Fe2Pd4CuPt (Cmmm) by optB86b-vdW (remark: doubtful: it includes the strain energy of another functional's geometry) -> ΔH_mix relative to FePd2Cu (I4/mmm) and FePd2Pt (I4/mmm) 4.683 meV atom⁻¹